{"formula": "In3Al3P5Bi", "sg": "Cm", "xc": "r²SCAN+SOC", "remark": "doubtful: it includes the strain energy of another functional's geometry", "enthalpy of formation [eV atom⁻¹]": -0.39}
{"formula": "TaNb2Cu6In3", "sg": "Cmmm", "xc": "DFT-HSE06", "enthalpy of formation [eV atom⁻¹]": 0.07}
{"formula": "CrGa2", "sg": "P6/mmm", "xc": "OFR2", "enthalpy of formation [eV atom⁻¹]": 0.15}
{"formula": "CaCuTeF", "sg": "P4/nmm", "xc": "SevenNet-0 (machine-learned potential)", "enthalpy of formation [eV atom⁻¹]": -1.86}
{"formula": "Cd4Hg2Se4TeS", "sg": "Cm", "xc": "DFT-r2SCAN", "enthalpy of formation [eV atom⁻¹]": -0.56}
{"formula": "ScZn2", "sg": "P-3m1", "xc": "PET-OMAD-S (machine-learned potential)", "enthalpy of formation [eV atom⁻¹]": -0.34}
{"formula": "K2GaH5", "sg": "P4/mmm", "xc": "DFT (LDA)", "enthalpy of formation [eV atom⁻¹]": -0.22}
{"formula": "Hf2Cr3Pt", "sg": "R-3m", "xc": "PET-OMat-S (machine-learned potential)", "enthalpy of formation [eV atom⁻¹]": -0.34}
{"formula": "YAuSi", "sg": "P-6m2", "xc": "DFT-HSE06", "remark": "doubtful: it includes the strain energy of another functional's geometry", "enthalpy of formation [eV atom⁻¹]": -0.89}
{"formula": "Cd2Zn2STe2Se", "sg": "Pm", "xc": "r²SCAN+SOC", "enthalpy of formation [eV atom⁻¹]": -0.65}
{"formula": "InGaAl2SbAs3", "sg": "Cm", "xc": "MACE-MPA-0 (machine-learned potential)", "enthalpy of formation [eV atom⁻¹]": -0.08}
{"formula": "Ti3Mo3AgAl", "sg": "R3", "xc": "DFT-PBEsol", "enthalpy of formation [eV atom⁻¹]": -0.08}
{"formula": "AgNiP", "sg": "F-43m", "xc": "RPA@r²SCAN", "enthalpy of formation [eV atom⁻¹]": 0.15}
{"formula": "RbTlGeCl5Br", "sg": "Imm2", "xc": "DFT-HSE06", "enthalpy of formation [eV atom⁻¹]": -1.21}
{"formula": "PtPd2Mg", "sg": "P4/mmm", "xc": "DFT (LDA)", "enthalpy of formation [eV atom⁻¹]": -0.52}
{"formula": "I4BrCl", "sg": "C2", "xc": "optB86b-vdW", "remark": "doubtful: it includes the strain energy of another functional's geometry", "enthalpy of formation [eV atom⁻¹]": -0.50}
{"formula": "BaLaZn2Si2", "sg": "P-3m1", "xc": "rMS-RPBEl", "enthalpy of formation [eV atom⁻¹]": -0.49}
{"formula": "Ti2Ru3AgAl2", "sg": "I-4m2", "xc": "AM05", "enthalpy of formation [eV atom⁻¹]": -0.57}
{"formula": "TaRu3Si2", "sg": "P4/mmm", "xc": "rev-vdW-DF2", "remark": "doubtful: it includes the strain energy of another functional's geometry", "enthalpy of formation [eV atom⁻¹]": -0.51}
{"formula": "Pb3HgSe3Te", "sg": "R3m", "xc": "MACE-MPA-0 (machine-learned potential)", "enthalpy of formation [eV atom⁻¹]": -0.39}
{"formula": "Zr2NbTiSi4", "sg": "Pm", "xc": "DFT-HSE06", "remark": "doubtful: it includes the strain energy of another functional's geometry", "enthalpy of formation [eV atom⁻¹]": -0.87}
{"formula": "Mg3Hf3Cu3Zn2In", "sg": "Imm2", "xc": "DFT-r2SCAN", "enthalpy of formation [eV atom⁻¹]": -0.13}
{"formula": "Ta2WMoC4", "sg": "P3m1", "xc": "DFT-r2SCAN", "enthalpy of formation [eV atom⁻¹]": -0.19}
{"formula": "Ti2RuAl3", "sg": "P3m1", "xc": "rSCAN", "enthalpy of formation [eV atom⁻¹]": -0.21}
{"formula": "Ba8NiPt3", "sg": "R-3m", "xc": "DFT-r2SCAN", "enthalpy of formation [eV atom⁻¹]": -0.52}
{"formula": "Nb4MoSi", "sg": "Cmmm", "xc": "DFT-HSE06", "enthalpy of formation [eV atom⁻¹]": -0.23}
{"formula": "BaBiSe3", "sg": "C2/m", "xc": "DFT-r2SCAN", "enthalpy of formation [eV atom⁻¹]": -1.12}
{"formula": "BaAgAsO4", "sg": "Cmcm", "xc": "DFT-PBEsol", "enthalpy of formation [eV atom⁻¹]": -1.61}
{"formula": "MgAl2GeN4", "sg": "I-42m", "xc": "PET-MAD-S 1.6 (machine-learned potential)", "enthalpy of formation [eV atom⁻¹]": -1.19}
{"formula": "CsKPH", "sg": "P3m1", "xc": "DFT (LDA)", "remark": "doubtful: it relaxed to a cell whose proportions differ from the given one's by over 8%", "enthalpy of formation [eV atom⁻¹]": -0.46}
{"formula": "Ga4In2N4SbP", "sg": "Cm", "xc": "PET-OMat-S (machine-learned potential)", "enthalpy of formation [eV atom⁻¹]": -0.08}
{"formula": "BeAg2SnS4", "sg": "I-42m", "xc": "WC", "remark": "doubtful: it includes the strain energy of another functional's geometry", "enthalpy of formation [eV atom⁻¹]": -0.42}